Simulation summary

Compound  Symmetry  System  experiment  Functional  Remark  ΔHf [eV atom⁻¹]
Cs2FI  R-3m  -  -  PBE  -  -2.08
Cd6SSe4Te  P3m1  -  -  AM05  doubtful: it includes the strain energy of another functional's geometry  -0.53
Ge2Zn3As2O2  I4/mmm  -  -  revPBE  doubtful: it includes the strain energy of another functional's geometry  -0.24
fluorite-type Al2Cu  Fm-3m  started as I4/mmm  Al2Cu (I4/mcm): formation enthalpy = -9.75 kcal/mol (298 K)  AM05  -  -0.13